DFT results

With harmonic transition-state theory on r2SCAN+rVV10//rev-vdW-DF2, we obtain for the step Ru(OH)* + H* ⟶ H2O* + Ru* on the Ru(0001) slab (remark: the same calculation in rev-vdW-DF2 missed its lab check on barriers; the saddle is only one stage's, and another may be higher; DFT didn't follow the whole path) a common logarithm of the rate constant of the forward reaction in s⁻¹ per site, at 200 °C and unit coverages of -5.1, a common logarithm of the rate constant of the forward reaction in s⁻¹ per site, at 300 °C and unit coverages of -1.9, a common logarithm of the rate constant of the forward reaction in s⁻¹ per site, at 400 °C and unit coverages of 0.4 and a base-10 logarithm of the per-site reverse rate constant in s⁻¹ at 300 °C and unit coverages of 7.0.

With harmonic transition-state theory on rev-vdW-DF2, we obtain for MoO(C6H6)* dissociation to Mo(C6H6)* + O* at the (321) surface of molybdenum (remark: this method missed its lab check on barriers; only an estimate, as no saddle converged) a log10 k_fwd (s⁻¹) at 200 °C of 5.3, a log10 k_fwd (s⁻¹) at 300 °C of 6.7, a log10 k_fwd (s⁻¹) at 400 °C of 7.6 and a base-10 logarithm of the per-site reverse rate constant in s⁻¹ at 300 °C and unit coverages of 8.6.